Calculated properties

formula & symmetry & case & theory & remark & result \\
\hline
amorphous Si$_{36}$F$_8$O$_{68}$ representing fluorosilicate glass (SiOF) with 7 at.% F & - & reaction Si-F + H2S → Si-SH + HF of one molecule with one Si-F bond, at one 1.58 Å bond picked for a low transition state, with the attacked Si bonded to 1 F and 3 O, and the leaving F to 1 Si, in the product & r²SCAN+rVV10 & the glass is a bond-switching model & net Bader charge of the silicon atom under attack 3.14 e; Bader effective charge of the S atom originating from the molecule -0.66 e \\
the aqueous oxidation of the Si-H bond of SiH2(NH2)-H (a cluster model of hydrogen-rich nitride or polysilazane) by H2O2 & - & 3 further explicit waters, etchant at 1 mol/L, multistep oxidation & PBE0-D3(BJ)/SMD//B3LYP-D4 & this method missed its lab check; probably overstates the barrier, as another protonated group would leave first & ΔG‡ at 25 °C (maximum rise in G from the reactants or any prior minimum) 77.3 kJ mol⁻¹; log10 of the reaction rate per bond in 1/s from the Eyring equation at 25 °C with 1 M etchant -0.8 \\
monoclinic HfO2 & P21/c & In on Hf's site next to interstitial Cu, charge +1, spin 1/2, about C1 symmetry & DD-PBE0 on HSE06 geometries & - & N↑ − N↓ summed over all Cu atoms 0.64 electrons; N↑ − N↓ summed over all Hf atoms 0.00 electrons; N↑ − N↓ summed over all In atoms 0.00 electrons; N↑ − N↓ summed over all O atoms 0.37 electrons \\
missing O atom near the interface of amorphous ZrO$_2$ with amorphous Al$_2$O$_3$ & - & d = 1.9 Å from interface 1 into a-Al$_2$O$_3$, local coordination 3 × Al & r2SCAN & one site in one model; the glass itself may hold the carrier; includes a wider rearrangement of the stack; not converged with the cell's size; a lower structure may be missing; the same calculation in HSE06 missed its lab check & E$_t$ − E$_v$ (+2/0), a-ZrO$_2$ 3.73 eV \\